Relaxed structures from a DFT study of interstitial H at the perfect screw dislocation in InP (F-43m)

They can include metastable forms and reference structures, such as a clean host or a free molecule. Learned potentials proposed many of the starting structures, and made any amorphous part.

The defect in the dipole's cell (HIn288P288, charge +1), relaxed in r2SCAN:
577
Lattice="22.1075 -20.4519 2.0873 21.4886 20.4519 -2.0897 0 0 16.707" pbc="T T T"
In 31.326 10.653 -1.028
P 14.401 9.716 -0.79
P 28.899 9.863 -0.802
In 14.392 7.16 -0.7
P 26.483 6.49 -0.624
P 21.649 9.811 -0.571
In 16.807 10.589 -0.635
In 24.056 10.686 -0.615
P 16.807 13.146 -0.601
In 26.462 14.114 -0.64
P 19.251 6.378 -0.543
In 21.653 7.257 -0.528
P 24.051 13.242 -0.541
In 19.21 14.024 -0.51
In 19.274 3.828 -0.385
P 19.19 16.577 -0.348
In 21.587 17.464 -0.327
In 17.098 0.407 -0.043
In 42.376 0.42 0.024
P 21.497 20.009 -0.026
In 6.022 0.498 0.107
In 31.255 0.578 0.091
P 26.747 -3.81 0.414
In 14.701 -3.074 0.415
P 5.916 3.036 0.417
In 37.415 3.751 0.445
In 29.156 -2.968 0.562
P 35.009 2.828 0.623
P 12.35 -4.045 0.739
In 8.325 3.845 0.681
In 12.289 -6.561 0.818
P 8.329 6.412 0.788
P 31.637 -7.228 0.872
In 32.566 7.245 0.912
P 10.752 9.769 1.027
P 32.556 9.801 1.025
In 10.747 7.203 1.137
P 9.841 -7.243 1.182
In 34.033 -6.379 1.244
P 30.121 6.524 1.242
P 33.996 -3.782 1.341
In 30.177 4.003 1.296
In 13.174 10.581 1.256
In 27.694 10.709 1.321
P 13.23 2.887 1.381
P 15.616 6.336 1.424
P 27.697 13.269 1.412
P 11.15 -0.614 1.522
In 27.494 0.716 1.496
In 18.023 7.204 1.53
In 25.274 7.297 1.491
P 18.02 9.761 1.469
P 25.279 9.851 1.463
In 20.426 10.636 1.52
In 15.584 13.997 1.472
P 4.945 -3.78 1.642
In 36.437 -3.033 1.637
In 7.343 -2.874 1.563
P 27.729 3.189 1.593
In 15.625 3.778 1.584
P 22.871 6.417 1.569
P 20.418 13.192 1.577
In 22.824 14.068 1.567
P 20.491 2.97 1.734
In 22.881 3.867 1.716
P 22.792 16.62 1.744
P 36.253 -0.488 1.973
In 13.459 0.38 2.005
P 18.2 -0.466 2.114
P 25.335 -0.409 2.063
In 20.584 0.429 2.066
In 38.694 0.386 2.086
In 2.385 0.457 2.081
P 7.237 -0.355 2.172
P 20.806 -17.484 2.403
In 23.207 -16.599 2.412
P 23.125 -3.823 2.406
In 18.285 -3.015 2.391
P 15.888 -3.893 2.529
In 25.539 -2.97 2.466
P 38.647 2.924 2.5
In 4.717 3.875 2.523
P 23.18 -14.044 2.566
In 18.33 -13.258 2.604
In 25.588 -13.179 2.648
In 20.737 -9.822 2.617
P 20.733 -7.261 2.564
In 23.14 -6.386 2.578
P 15.917 -14.137 2.707
P 18.328 -10.698 2.668
P 25.588 -10.618 2.677
P 28.004 -7.188 2.735
In 15.897 -6.447 2.667
In 11.039 -3.019 2.698
In 27.996 -9.751 2.823
P 30.461 -3.778 2.755
P 9.552 3.123 2.842
In 33.781 3.764 2.824
In 13.492 -9.852 2.884
P 13.493 -7.299 2.922
In 30.431 -6.36 2.92
P 33.777 6.333 2.944
In 31.308 0.564 3.022
In 9.485 0.587 3.09
In 31.332 10.673 3.153
P 35.287 -7.313 3.309
In 8.629 -6.328 3.315
H 28.135 -0.739 3.341
P 11.985 6.342 3.276
P 31.332 3.095 3.367
In 11.987 3.77 3.395
In 28.906 7.302 3.383
P 14.383 9.759 3.391
P 28.908 9.857 3.388
P 8.665 -3.755 3.515
In 32.848 -3.03 3.529
In 14.393 7.195 3.479
In 16.797 10.605 3.542
In 26.46 14.102 3.53
P 19.241 6.36 3.635
P 26.495 6.451 3.573
P 21.645 9.799 3.606
In 24.052 10.677 3.564
P 16.791 13.164 3.575
P 24.05 13.231 3.633
P 37.684 -3.898 3.696
P 16.852 2.918 3.72
In 26.483 3.903 3.734
In 21.644 7.244 3.653
In 19.199 14.035 3.669
In 40.083 -3.017 3.835
In 3.704 -2.947 3.776
P 24.098 3.019 3.824
In 19.255 3.804 3.797
P 19.168 16.59 3.834
In 21.57 17.474 3.856
P 39.996 -0.468 4.109
In 16.892 0.382 4.138
P 3.534 -0.414 4.162
P 21.815 -0.441 4.157
In 35.249 0.381 4.216
In 42.39 0.421 4.16
In 5.907 0.455 4.248
In 24.177 0.487 4.15
P 21.461 20.02 4.162
P 14.456 -0.489 4.251
P 29.185 -0.498 4.281
P 24.424 -17.45 4.481
In 19.57 -16.649 4.513
P 19.503 -3.873 4.486
In 21.899 -2.989 4.472
In 19.521 -6.428 4.649
P 26.777 -3.79 4.615
In 14.635 -3.034 4.59
P 5.942 3.017 4.597
In 37.424 3.778 4.64
P 19.55 -14.091 4.677
P 26.8 -14.022 4.742
In 21.958 -13.213 4.659
P 21.954 -10.653 4.708
P 17.118 -7.303 4.74
P 24.361 -7.222 4.685
P 32.929 -0.615 4.682
In 14.71 -13.286 4.832
In 17.119 -9.859 4.771
In 24.364 -9.785 4.752
In 26.771 -6.359 4.791
In 29.228 -3.043 4.827
P 35.022 2.888 4.839
In 29.209 -13.177 4.93
P 14.713 -10.732 4.926
P 29.209 -10.621 4.927
P 12.195 -3.777 4.888
In 8.325 3.96 4.904
In 12.232 -6.37 4.988
P 8.315 6.493 4.979
P 31.639 -7.263 5.057
In 32.544 7.211 5.082
In 31.632 -9.825 5.163
P 10.753 9.782 5.21
P 32.546 9.775 5.194
In 10.755 7.219 5.313
P 9.834 -7.213 5.364
In 34.086 -6.574 5.412
P 30.126 6.406 5.43
P 34.152 -4.053 5.488
In 30.121 3.841 5.534
In 13.173 10.588 5.474
In 27.68 10.708 5.496
P 13.212 2.824 5.592
P 15.607 6.313 5.593
P 18.017 9.756 5.638
P 25.272 9.84 5.64
P 27.678 13.26 5.593
In 7.367 -2.922 5.714
P 22.867 6.412 5.747
In 18.014 7.196 5.704
In 25.271 7.286 5.668
In 20.424 10.635 5.693
P 20.422 13.193 5.745
In 15.584 13.99 5.668
In 22.83 14.073 5.738
P 4.953 -3.798 5.811
In 36.505 -3.079 5.81
P 27.714 3.011 5.798
In 15.61 3.748 5.77
P 20.491 2.966 5.908
In 22.882 3.862 5.907
P 22.806 16.628 5.909
In 9.46 0.549 6.041
P 18.196 -0.481 6.207
P 36.559 -0.537 6.169
P 25.39 -0.417 6.242
In 20.576 0.419 6.197
In 27.767 0.481 6.195
P 7.121 -0.416 6.3
In 38.895 0.401 6.264
In 2.368 0.456 6.294
In 13.353 0.342 6.437
In 18.268 -3.025 6.547
P 20.801 -17.488 6.572
In 23.202 -16.607 6.582
P 23.114 -3.834 6.588
P 23.179 -14.051 6.739
P 20.732 -7.262 6.748
P 15.873 -3.911 6.659
In 25.515 -2.959 6.651
P 38.681 2.927 6.671
In 4.712 3.873 6.674
In 18.334 -13.249 6.784
In 25.587 -13.183 6.825
In 20.738 -9.821 6.798
In 15.89 -6.465 6.825
In 23.138 -6.392 6.758
P 15.924 -14.117 6.899
P 18.329 -10.691 6.853
P 25.579 -10.625 6.853
P 27.989 -7.22 6.908
P 32.935 -0.616 6.949
In 13.479 -9.867 7.018
In 27.992 -9.78 6.995
P 13.477 -7.31 7.016
P 30.454 -3.872 6.966
P 9.541 2.983 6.971
In 33.739 3.782 7.026
In 30.417 -6.428 7.116
In 11.043 -3.129 7.13
P 33.765 6.347 7.128
In 31.321 10.644 7.326
P 11.969 6.334 7.449
In 8.607 -6.35 7.507
In 32.878 -3.131 7.463
In 11.938 3.769 7.547
In 28.895 7.296 7.522
P 35.279 -7.306 7.566
P 11.15 -0.614 7.612
P 31.339 2.985 7.599
P 14.4 9.716 7.564
P 28.896 9.845 7.551
P 8.614 -3.793 7.729
P 26.493 6.427 7.74
In 14.391 7.16 7.653
In 16.805 10.59 7.719
In 24.055 10.685 7.739
In 26.461 14.113 7.713
P 19.249 6.376 7.81
In 21.652 7.255 7.83
P 21.647 9.81 7.783
P 16.806 13.147 7.753
P 24.05 13.241 7.812
In 19.209 14.025 7.843
P 37.672 -3.908 7.921
In 3.72 -2.934 7.944
P 16.882 2.931 7.901
In 26.504 3.873 7.896
In 40.069 -3.022 8.033
P 24.103 3 8.002
In 19.274 3.825 7.971
P 19.188 16.578 8.006
In 21.586 17.466 8.026
In 35.15 0.346 8.133
P 3.621 -0.396 8.337
P 21.763 -0.439 8.327
P 28.927 -0.43 8.305
In 17.099 0.404 8.308
In 24.15 0.454 8.293
P 21.496 20.011 8.325
P 14.77 -0.536 8.4
P 39.99 -0.478 8.366
In 42.374 0.421 8.375
In 6.022 0.497 8.461
In 31.266 0.554 8.536
In 21.874 -2.986 8.64
P 24.415 -17.447 8.659
In 19.59 -16.633 8.691
P 19.475 -3.868 8.659
In 21.967 -13.211 8.834
In 19.505 -6.424 8.825
P 26.751 -3.81 8.782
In 14.699 -3.077 8.767
P 5.916 3.036 8.771
In 37.412 3.749 8.797
P 19.56 -14.082 8.852
P 26.803 -14.021 8.919
P 21.958 -10.655 8.884
In 17.104 -9.852 8.95
In 24.366 -9.788 8.931
P 17.097 -7.293 8.919
P 24.36 -7.229 8.863
In 29.159 -2.937 8.92
In 14.696 -13.26 9.013
In 26.77 -6.368 8.967
P 35.008 2.827 8.977
In 8.325 3.843 9.036
In 29.206 -13.155 9.142
P 14.687 -10.696 9.103
P 29.214 -10.6 9.118
P 12.349 -4.048 9.091
P 8.329 6.41 9.143
In 12.286 -6.566 9.171
P 31.645 -7.249 9.253
In 32.554 7.233 9.267
In 31.646 -9.815 9.356
P 10.754 9.764 9.392
P 32.551 9.793 9.379
P 9.838 -7.25 9.534
In 10.748 7.199 9.495
In 34.038 -6.382 9.601
P 30.115 6.498 9.597
In 13.176 10.579 9.612
P 34.005 -3.784 9.704
P 13.23 2.886 9.735
In 30.122 3.968 9.665
In 27.693 10.705 9.671
P 15.615 6.335 9.777
In 25.279 7.287 9.831
P 18.019 9.761 9.822
P 25.279 9.843 9.811
P 27.697 13.266 9.763
In 15.586 13.998 9.827
In 7.343 -2.875 9.917
P 11.151 -0.615 9.874
In 15.624 3.777 9.937
P 22.873 6.409 9.921
In 18.022 7.204 9.882
In 20.425 10.637 9.873
P 20.418 13.192 9.93
In 22.822 14.071 9.918
P 4.944 -3.781 9.995
In 36.443 -3.032 9.994
P 27.74 3.019 9.972
P 20.492 2.967 10.088
In 22.887 3.855 10.076
P 22.791 16.622 10.097
P 36.254 -0.486 10.32
In 27.699 0.46 10.334
P 25.331 -0.419 10.417
In 13.459 0.378 10.357
In 20.583 0.423 10.413
In 38.695 0.387 10.436
In 2.385 0.458 10.434
P 18.197 -0.469 10.466
P 7.237 -0.355 10.526
In 18.28 -3.017 10.743
P 20.805 -17.484 10.755
In 23.207 -16.599 10.765
P 23.098 -3.84 10.753
In 25.495 -2.955 10.812
P 23.18 -14.044 10.919
P 20.725 -7.269 10.916
In 23.13 -6.395 10.928
P 15.884 -3.895 10.882
P 38.649 2.925 10.851
In 4.717 3.876 10.877
In 18.328 -13.261 10.957
In 25.588 -13.179 11.001
P 18.324 -10.701 11.021
P 25.588 -10.617 11.031
In 20.733 -9.827 10.97
In 15.893 -6.45 11.02
P 15.916 -14.138 11.06
P 28.004 -7.185 11.09
P 30.467 -3.769 11.099
In 11.039 -3.02 11.051
In 13.487 -9.856 11.237
In 27.997 -9.748 11.176
P 9.553 3.121 11.196
In 33.79 3.776 11.173
P 13.489 -7.303 11.275
In 30.427 -6.347 11.283
P 33.784 6.343 11.298
In 9.485 0.586 11.444
In 31.292 0.591 11.485
In 31.332 10.675 11.504
P 11.986 6.339 11.633
P 35.29 -7.315 11.665
In 8.629 -6.33 11.668
P 31.351 3.124 11.725
In 11.988 3.768 11.75
In 28.903 7.305 11.725
P 14.385 9.757 11.746
P 28.908 9.86 11.739
In 14.394 7.194 11.834
P 8.665 -3.757 11.868
In 32.845 -3.026 11.888
P 26.494 6.449 11.915
In 16.799 10.605 11.896
In 24.051 10.68 11.907
P 16.792 13.164 11.929
In 26.46 14.103 11.881
In 26.508 3.897 12.032
P 19.241 6.359 11.986
In 21.644 7.243 11.999
P 21.646 9.799 11.957
P 24.05 13.234 11.983
In 19.2 14.036 12.023
P 37.685 -3.898 12.055
In 3.704 -2.946 12.129
P 16.851 2.918 12.073
In 19.255 3.803 12.146
In 40.084 -3.016 12.191
P 24.114 3.01 12.176
P 19.169 16.591 12.189
In 21.57 17.475 12.21
P 29.046 -0.374 12.388
P 39.998 -0.466 12.46
P 3.534 -0.413 12.515
P 21.802 -0.443 12.513
In 16.89 0.381 12.49
In 42.392 0.422 12.513
In 24.171 0.466 12.486
P 21.461 20.021 12.515
P 14.455 -0.49 12.604
In 35.267 0.383 12.566
In 5.907 0.456 12.601
P 24.424 -17.449 12.834
P 19.497 -3.875 12.84
In 21.891 -2.989 12.82
In 19.572 -16.648 12.865
P 26.741 -3.787 12.947
In 14.636 -3.034 12.944
P 5.942 3.018 12.95
P 19.551 -14.091 13.03
In 21.959 -13.213 13.013
P 24.359 -7.221 13.036
In 19.519 -6.429 13.002
In 29.14 -2.892 13.046
In 37.435 3.783 12.992
P 26.801 -14.021 13.096
P 21.954 -10.653 13.061
In 17.12 -9.858 13.124
In 24.364 -9.783 13.105
P 17.116 -7.302 13.093
In 26.767 -6.35 13.141
P 32.956 -0.615 13.051
In 14.714 -13.28 13.185
P 12.196 -3.777 13.242
P 35.035 2.892 13.185
In 29.21 -13.175 13.284
P 14.714 -10.727 13.28
P 29.209 -10.618 13.281
In 12.232 -6.369 13.341
In 8.325 3.961 13.257
P 8.316 6.494 13.333
P 31.638 -7.254 13.413
In 32.551 7.222 13.432
In 31.63 -9.817 13.521
P 32.549 9.784 13.548
P 10.754 9.784 13.562
P 9.834 -7.212 13.717
In 10.755 7.22 13.667
In 34.087 -6.572 13.766
P 34.148 -4.052 13.847
P 30.129 6.432 13.78
In 13.174 10.589 13.828
In 27.682 10.714 13.845
P 13.213 2.824 13.947
In 30.122 3.872 13.868
P 15.609 6.313 13.947
P 27.679 13.265 13.945
In 25.263 7.304 13.995
P 18.019 9.756 13.991
P 25.27 9.854 13.985
In 20.427 10.635 14.045
In 15.584 13.989 14.022
In 7.367 -2.921 14.067
P 27.712 3.056 14.141
In 15.611 3.748 14.123
P 22.866 6.415 14.096
In 18.016 7.196 14.056
P 20.424 13.193 14.099
In 22.831 14.073 14.091
P 4.954 -3.797 14.164
In 36.502 -3.078 14.167
In 22.884 3.863 14.239
P 20.491 2.969 14.259
P 22.807 16.628 14.262
In 9.461 0.549 14.395
In 27.8 0.515 14.395
P 36.572 -0.535 14.523
In 20.566 0.423 14.543
P 18.191 -0.481 14.563
P 25.411 -0.391 14.591
In 38.906 0.403 14.618
In 2.368 0.457 14.648
P 7.121 -0.415 14.653
In 13.354 0.342 14.791
P 20.802 -17.486 14.926
In 23.203 -16.604 14.936
P 23.116 -3.826 14.938
In 18.27 -3.024 14.903
P 15.875 -3.909 15.015
In 25.512 -2.934 14.987
P 38.686 2.928 15.026
In 4.712 3.875 15.027
P 23.181 -14.049 15.093
In 18.338 -13.245 15.137
P 20.734 -7.258 15.101
In 23.141 -6.386 15.108
In 25.588 -13.178 15.179
P 18.332 -10.687 15.206
P 25.582 -10.62 15.206
In 20.741 -9.817 15.151
In 15.892 -6.463 15.179
P 30.409 -3.795 15.241
P 15.929 -14.113 15.252
In 27.996 -9.77 15.347
P 27.991 -7.208 15.255
P 32.965 -0.624 15.308
P 9.542 2.984 15.324
In 13.483 -9.861 15.372
P 13.479 -7.305 15.371
In 30.405 -6.365 15.443
In 33.764 3.788 15.366
In 11.044 -3.128 15.484
P 33.77 6.353 15.479
In 32.846 -3.14 15.81
P 11.97 6.335 15.802
P 35.279 -7.306 15.92
In 8.608 -6.347 15.86
P 31.349 3.012 15.931
In 11.939 3.769 15.9
In 28.901 7.317 15.869
P 11.151 -0.613 15.966
P 8.615 -3.791 16.082
In 26.472 3.956 16.188
P 37.672 -3.908 16.275
In 3.722 -2.934 16.297
P 16.883 2.933 16.255
P 24.1 3.016 16.35
In 40.069 -3.022 16.387
In 35.172 0.349 16.488
P 28.938 -0.452 16.555
In 24.122 0.465 16.613
P 39.992 -0.478 16.723
P 3.621 -0.396 16.69
P 21.753 -0.439 16.68
P 14.77 -0.534 16.756
P 24.416 -17.446 17.012
In 19.594 -16.63 17.046
P 19.484 -3.863 17.016
In 21.886 -2.987 16.996
P 19.562 -14.079 17.207
In 21.968 -13.208 17.188
P 21.959 -10.651 17.238
P 24.36 -7.225 17.215
In 19.51 -6.421 17.179
P 26.804 -14.019 17.273
In 17.108 -9.849 17.303
In 24.367 -9.785 17.284
P 17.102 -7.289 17.273
In 26.771 -6.373 17.318
In 14.701 -13.255 17.365
In 29.207 -13.152 17.494
P 14.691 -10.692 17.457
P 29.214 -10.596 17.469
In 31.642 -9.799 17.698
